crystal  symmetry  case  method  result
tetragonal Pt2Si (diplatinum silicide)  I4/mmm  palladium on the platinum site, 1 in 16  DFT (PBEsol)  unit-cell edge length a 3.927 Å; unit cell dimension c 5.927 Å; mean dopant–neighbour distance over the 10 closest atoms 2.686 Å; volume change per atom -0.091 %
orthorhombic As4HfZr  Pmn21  (100) facet, 5.5 Å film  DFT-LDA  DOS near E_F (about ±0.2 eV) 0.442 states/eV per atom
monoclinic CoIn2Na3O6  C2/m  nitrogen on the oxygen site (6-fold site), 16.7% N  PBEsol+U  net spin magnetization integrated over the cell 3 Bohr magnetons; highest spin moment of any atom 2.474 Bohr magnetons
tetragonal CuH2Li  I-42d  (110) facet, 7.5 Å film  DFT (PBE)  electron affinity 2.60 eV